Computed values

1. rhombohedral ZnLi2 in R3m: DFT (PBEsol) calculated bandgap 0.00 eV
2. monoclinic SnSi4GeC6 in Cm: GFN1-xTB (tight binding) mean atomic volume 11.7 Å³ per atom
3. trigonal ZnSiN2 (11-20) in P3m1, slab thickness = 9.1 Å: PBE+D3 electron affinity 3.99 eV
4. hexagonal Ir3LaB2 in P6/mmm, Ba_{La}, 25% Ba substitution: r2SCAN meta-GGA cell parameter a 5.709 angstrom, unit-cell edge length c 2.969 angstrom, avg. dopant–NN distance (20 neighbors) 3.220 angstrom, relative change in volume per atom 0.254 %